Calculated properties

crystal; symmetry; case; theory; result
Zn3S2Se; Cc; (010) surface, 5.7 Å film; LDA; valence band maximum below the vacuum level 6.06 eV
Cu3Mn9C2N; P-3m1; -; GGA-PBEsol; average volume per atom 10.7 A^3/atom